PBE0-D3(BJ)/SMD//B3LYP-D4 predicts that the cleavage of the Si–Si bond in the Si cluster model Si(SiH₃)(OH)₂-SiH₃ by aqueous F⁻ (4 further explicit waters, etchant at 1 mol/L, associative path) (remark: this method missed its lab check) has a Gibbs energy of activation at 25 °C taken as the largest increase from the reactants or any preceding minimum of 44.4 kJ mol⁻¹ and a log10 k (Eyring, per bond, k in s⁻¹, 25 °C, 1 M etchant) of 5.0.